DFT results

Q: What does r²SCAN give for CaCrNiP2 [I-4m2]?
A: The states at the Fermi level is 0.25 per eV per atom.

Q: What does r²SCAN give for Sc6GeAs2Se3 [C2/m]?
A: The states at the Fermi level is 0.32 per eV per atom.

Task: estimate the r²SCAN result for V$_{4}$CoIr$_{5}$ [P4/mmm, No. 123].
Answer: states at the Fermi level 0.97 per eV per atom

Q: What does r²SCAN give for BaRu$_{3}$O$_{12}$ [R3c, No. 161]?
A: The states at the Fermi level is 0.75 per eV per atom.

Q: What does r²SCAN give for NbIrGe [Pnma, No. 62]?
A: The states at the Fermi level is 0.20 per eV per atom.

Q: What does r²SCAN give for WAl$_{14}$ [P4$_{2}$/mnm, No. 136]?
A: The states at the Fermi level is 0.42 per eV per atom.

Task: estimate the r²SCAN result for Ni$_{7}$As [Fm$\bar{3}$m, No. 225].
Answer: states at the Fermi level 0.89 per eV per atom

Q: What does r²SCAN give for Ba$_{2}$MgAu [P4/mmm, No. 123]?
A: The states at the Fermi level is 1.09 per eV per atom.

Task: estimate the r²SCAN result for ScMg2Ga [P4/mmm].
Answer: states at the Fermi level 0.46 per eV per atom

Q: What does r²SCAN give for La$_{2}$Ir$_{3}$ZnSb$_{4}$ [P$\bar{4}$m2, No. 115]?
A: The states at the Fermi level is 0.45 per eV per atom.

Task: estimate the r2SCAN+rVV10 result for Sr$_{3}$Ag$_{4}$Sb$_{4}$ [Immm, No. 71].
Answer: states at the Fermi level 0.15 per eV per atom

Task: estimate the r²SCAN result for Y$_{2}$Ni$_{2}$Zn [C2/c, No. 15].
Answer: states at the Fermi level 0.61 per eV per atom

Q: What does r²SCAN give for Au$_{8}$Zn$_{2}$Ga [C2/m, No. 12]?
A: The states at the Fermi level is 0.26 per eV per atom.

Q: What does r²SCAN give for Rh$_{2}$Zn$_{3}$Ga$_{2}$ [C2/m, No. 12]?
A: The states at the Fermi level is 0.26 per eV per atom.

Task: estimate the r²SCAN result for LiMgPdSn-type MnFeNiGa.
Answer: states at the Fermi level 0.46 per eV per atom

Task: estimate the r²SCAN result for ScCo4Ge2 [P42/mnm].
Answer: states at the Fermi level 0.65 per eV per atom

Task: estimate the r²SCAN result for Ca$_{2}$MgAu$_{4}$Si$_{3}$ [P$\bar{4}$m2, No. 115].
Answer: states at the Fermi level 0.39 per eV per atom

Q: What does r2SCAN+U+rVV10 give for Cs$_{3}$Ag$_{2}$MnCl$_{8}$ [P$\bar{3}$m1, No. 164]?
A: The states at the Fermi level is 0.16 per eV per atom.

Q: What does r2SCAN+rVV10 give for Y3InS [Cmcm]?
A: The states at the Fermi level is 0.52 per eV per atom.

Q: What does r²SCAN give for Ag$_{7}$Sb [Fm$\bar{3}$m, No. 225]?
A: The states at the Fermi level is 0.22 per eV per atom.

Task: estimate the r²SCAN result for BaSr$_{2}$CaCu [P4/mmm, No. 123].
Answer: states at the Fermi level 0.83 per eV per atom

Task: estimate the r²SCAN result for SrPd$_{11}$Si [C2/m, No. 12].
Answer: states at the Fermi level 0.89 per eV per atom

Task: estimate the r²SCAN result for LuPt2Be [Cmcm].
Answer: states at the Fermi level 0.29 per eV per atom

Q: What does r²SCAN give for LaCo$_{2}$B$_{2}$ [I4/mmm, No. 139]?
A: The states at the Fermi level is 0.40 per eV per atom.